DFT (LDA) run on GeSi₆C (Amm2) finished: DOS within ~0.4 eV of E_F = 0.116 states/eV per atom
DFT-PBEsol run on rock-salt TiN (Fm-3m), La substituting for Ti, 1 in 27 finished: DOS within ~0.4 eV of E_F = 0.392 states/eV per atom